Calculated properties

r²SCAN molecular dynamics run on (100)-oriented Si slab with a 2×1 reconstruction and every dimer atom singly terminated by Cl, one impact of a neutral 5 eV H atom, incident along the normal, on a line that passes 1.91 Å from Si 1.2 Å below the top and 0.14 Å from Si 2.5 Å below the top, slab at 0 K (remark: not checked against measurements; one trajectory, not a mean) finished: exit energy of the reflected H = 4.11 eV, retained energy fraction of reflected H = 82.3 %, θ_f (scattered H, from normal) = 10 °, angular deflection of the scattered hydrogen from its initial direction = 170 °